Calculated properties

When Na2AcScSe4 [P2/m] is calculated with DFT (r2SCAN), the static relative permittivity is 20.1.